First-principles data

tetragonal HfPt9Zn2 in P4/mmm, neutral point defect V_{Pt} (site 4 of 4), 24-atom supercell, elemental reference states by DFT-r2SCAN => formation energy 1.65 eV